Computed values

## trigonal Pb6SSeTe4 in P3m1, trigonal
DFT-LDA results
electron effective mass: 0.11 m0